DFT results

compound, symmetry, theory, calculated minimum direct band gap [eV]
GaCuSi₂P₄, #121, HSE06, 1.25
RbGe3AsS5, Cc, r2SCAN+rVV10, 1.60